Computed values

r2SCAN meta-GGA gives orthorhombic InSiP3 (No. 62) an In 5s orbital occupancy per atom of 1.0, a normalized first moment of the occupied In 5s projected density of states about the VBM of -6.70 eV, an In 5p orbital occupancy per atom of 1.7, a Si 3p orbital occupancy per atom of 2.4, a P 3p orbital occupancy per atom of 3.6 and a normalized first moment of the occupied P 3p projected density of states about the VBM of -4.09 eV. r2SCAN+rVV10 predicts that monoclinic K3HoBi2Se6 (No. 12) has a Se 4p orbital occupancy per atom of 4.9 and a normalized first moment of the occupied Se 4p projected density of states about the VBM of -1.57 eV. r2SCAN meta-GGA gives tetragonal ScPd9Cu2 (No. 123) a Sc 3d orbital occupancy per atom of 1.7, an occupied Sc 3d band center relative to the Fermi level of -2.74 eV, a Pd 4d orbital occupancy per atom of 9.3, an occupied Pd 4d band center relative to the Fermi level of -2.70 eV, a Cu 3d orbital occupancy per atom of 9.8 and an occupied Cu 3d band center relative to the Fermi level of -2.11 eV. r2SCAN+rVV10 predicts that monoclinic vanadium diselenide (VSe2) (No. 12) has a V 3d orbital occupancy per atom of 3.8, an occupied V 3d band center relative to the Fermi level of -2.34 eV, a Se 4p orbital occupancy per atom of 4.4 and an occupied Se 4p band center relative to the Fermi level of -3.13 eV. r2SCAN+rVV10 predicts that orthorhombic C8H16CuN2O5 (No. 59) has a N 2p orbital occupancy per atom of 3.3, a normalized first moment of the occupied N 2p projected density of states about the VBM of -5.33 eV, a H 1s orbital occupancy per atom of 0.7, a normalized first moment of the occupied H 1s projected density of states about the VBM of -5.97 eV, a Cu 3d orbital occupancy per atom of 9.3 and a normalized first moment of the occupied Cu 3d projected density of states about the VBM of -1.95 eV. r2SCAN+rVV10 predicts that monoclinic TiTeO3F2 (No. 11) has an O 2p orbital occupancy per atom of 4.9, a normalized first moment of the occupied O 2p projected density of states about the VBM of -2.29 eV, a F 2p orbital occupancy per atom of 5.6 and a normalized first moment of the occupied F 2p projected density of states about the VBM of -3.28 eV. r2SCAN meta-GGA predicts that tetragonal Ba2Ti2Fe2As4O (No. 139) has an As 4s orbital occupancy per atom of 1.7, an occupied As 4s band center relative to the Fermi level of -11.10 eV, an As 4p orbital occupancy per atom of 4.3, an occupied As 4p band center relative to the Fermi level of -3.02 eV, an O 2p orbital occupancy per atom of 4.9 and an occupied O 2p band center relative to the Fermi level of -6.49 eV. r2SCAN+rVV10 gives monoclinic C10H6O4 (No. 14) a C 2p orbital occupancy per atom of 2.5, a normalized first moment of the occupied C 2p projected density of states about the VBM of -5.51 eV, a H 1s orbital occupancy per atom of 0.7, a normalized first moment of the occupied H 1s projected density of states about the VBM of -6.83 eV, an O 2p orbital occupancy per atom of 4.3 and a normalized first moment of the occupied O 2p projected density of states about the VBM of -4.78 eV.